{"compound": "CeSc(BO3)2", "space_group": "R-3", "method": "HSE", "calculated direct band gap [eV]": 4.68}
{"compound": "Cs2NaCrH6", "space_group": "No. 164", "method": "r²SCAN", "magnitude of the Na quadrupole coupling constant [MHz]": 5.91, "highest zero-field quadrupole resonance frequency of the Na nuclei [MHz]": 2.96, "main component Vzz of the EFG tensor at Cr [×10²¹ V/m²]": 0.54, "chromium electric field gradient (EFG) asymmetry parameter": 0.00, "magnitude of the Cr quadrupole coupling constant [MHz]": 1.97, "highest zero-field quadrupole resonance frequency of the Cr nuclei [MHz]": 0.986}
{"compound": "La2O2(CN2)", "space_group": "No. 194", "method": "r²SCAN", "minimum C–N interatomic distance [angstrom]": 1.23, "minimum La–O interatomic distance [angstrom]": 2.40}
{"compound": "KSb(PO4)2", "space_group": "R-3", "method": "r²SCAN", "elastic tensor component C11 [GPa]": 115, "elastic tensor component C12 [GPa]": 5.8, "elastic tensor component C13 [GPa]": 12.6, "elastic tensor component C33 [GPa]": 25.3, "elastic tensor component C44 [GPa]": 22.3, "elastic tensor component C14 [GPa]": 6.5}
{"compound": "Zr4ZnP", "space_group": "P4/mcc", "method": "r²SCAN", "reflectance (λ = 450 nm) [%]": 52, "reflectance (λ = 550 nm) [%]": 56, "reflectance (λ = 633 nm) [%]": 59, "reflectance (λ = 650 nm) [%]": 59}
{"compound": "In6MoO12", "space_group": "No. 148", "method": "r²SCAN", "bulk modulus B0 [GPa]": 172}
{"compound": "Ca4Au3Bi", "space_group": "No. 139", "method": "r²SCAN", "remark": "metallic, and in good metals electrons carry most of the heat", "B/G": 2.04, "longitudinal sound velocity [km/s]": 3.25, "shear-wave speed cs [km/s]": 1.77, "Debye velocity [km/s]": 1.97, "θ_Debye [K]": 200, "minimum lattice contribution to the thermal conductivity [W m⁻¹ K⁻¹]": 0.44}
{"compound": "PdPtCl6", "space_group": "No. 12", "method": "HSE", "calculated direct band gap [eV]": 2.00, "calculated Eg (with SOC) [eV]": 1.78, "calculated direct gap Eg,dir with spin-orbit coupling included [eV]": 2.06}
{"compound": "Mn2NbV3O12", "space_group": "No. 12", "method": "r²SCAN+U", "minimum V–O interatomic distance [angstrom]": 1.67, "minimum Nb–O interatomic distance [angstrom]": 1.82, "minimum Mn–O interatomic distance [angstrom]": 2.06}
{"compound": "TaW5Mo2", "space_group": "No. 55", "method": "r²SCAN", "mean Ta Bader volume [Å^3]": 14.4, "mean W Bader volume [Å^3]": 16.6, "mean Mo Bader volume [Å^3]": 15.4}
{"compound": "Zr3CoZn", "space_group": "C2/m", "method": "r²SCAN", "magnitude of the Zn quadrupole coupling constant [MHz]": 5.40, "highest zero-field quadrupole resonance frequency of the Zn nuclei [MHz]": 1.55}
{"compound": "PuOs2", "space_group": "No. 194", "method": "r²SCAN", "interband part of Im ε(ω) at a photon energy of 3 eV": 21, "interband part of Im ε(ω) at a photon energy of 5 eV": 11}
{"compound": "La5Ag2In", "space_group": "No. 140", "method": "r²SCAN", "bulk modulus B0 [GPa]": 42}
{"compound": "La2PdGa12", "space_group": "No. 125", "method": "r²SCAN", "interband part of Im ε(ω) at a photon energy of 3 eV": 23, "interband part of Im ε(ω) at a photon energy of 5 eV": 6.4}
{"compound": "PtTi3Se6", "space_group": "No. 148", "method": "HSE", "calculated Eg [eV]": 0.00}
{"compound": "C9H7AgBF4N7", "space_group": "No. 11", "method": "r²SCAN+rVV10 shifted to the HSE06 gap", "n(589 nm) at 31° from c": 1.51, "refractive index at 589 nm in a direction 28° from the a axis": 1.85, "index of refraction for b-polarized light (589 nm)": 1.96}
{"compound": "Sr4Mn3O10", "space_group": "No. 139", "method": "r²SCAN+U", "electron density-of-states effective mass [m0]": 1.4, "effective conduction band density of states (300 K) [per cm³]": 4e+19, "energy separation to the next conduction band of the same spin [eV]": 0.00, "hole effective mass [m0]": 1.7, "valence-band density-of-states effective mass [m0]": 2.3, "valence band effective density of states Nv at 300 K [per cm³]": 8.8e+19}
{"compound": "Hf5Si4", "space_group": "No. 92", "method": "r²SCAN", "Fermi-level density of states g(EF) in the presence of SOC [per eV per atom]": 0.52, "cohesive energy with SOC [eV/atom]": 6.26}
{"compound": "Ca2ZnMnO5", "space_group": "No. 36", "method": "r²SCAN+U", "atomic volume [A^3/atom]": 11.6}
{"compound": "AgVO3", "space_group": "No. 63", "method": "r²SCAN", "occupation n_4d per Ag atom": 9.8, "Ag 4d-band center vs. VBM (occupied states) [eV]": -1.39, "occupation n_3d per V atom": 2.9, "V 3d-band center vs. VBM (occupied states) [eV]": -4.39, "occupation n_2p per O atom": 4.8, "O 2p-band center vs. VBM (occupied states) [eV]": -3.55}
{"compound": "EuAlTaO5", "space_group": "C2/c", "method": "r²SCAN shifted to the HSE06 gap", "static refractive index n(0)": 2.16, "ε∞": 4.65, "index of refraction at 589 nm": 2.45, "long-wavelength birefringence": 0.022, "589 nm birefringence": 0.326, "direct absorption edge (α = 1 μm⁻¹) [eV]": 1.83}
{"compound": "CsNaAgF6", "space_group": "No. 5", "method": "r²SCAN shifted to the HSE06 gap", "calculated energy difference ΔE (absorption onset minus band gap) [eV]": 0.02, "direct absorption edge (α = 10 μm⁻¹) [eV]": 3.66, "linear absorption coefficient (direct transitions, 589 nm) [per μm]": 0.00, "η_max of an ideal 0.5 μm thick solar cell (direct transitions only) [%]": 4.3}
{"compound": "Y2RuRh", "space_group": "No. 123", "method": "r²SCAN", "Y 4d projected DOS at the Fermi level (states/eV per Y atom)": 0.33, "Ru 4d projected DOS at the Fermi level (states/eV per Ru atom)": 0.40, "Rh 4d projected DOS at the Fermi level (states/eV per Rh atom)": 0.37}
{"compound": "BaCuPaS4", "space_group": "No. 11", "method": "r²SCAN with spin–orbit coupling", "bandgap (r2SCAN, SOC included) [eV]": 0.62}